DFT results

Formula, Space group, Case, Functional, d_min(Ta–Ta) [Å], Smallest separation between any tantalum atom and its nearest silicon neighbour [Å], d_min(Si–Si) [Å]
TaSi₂, "P6₂22, #180", "site-exchange disorder, chemical long-range order 0.90 on a scale from 0 for random to 1 for ordered", DFT-PBEsol, 2.60, 2.48, 2.39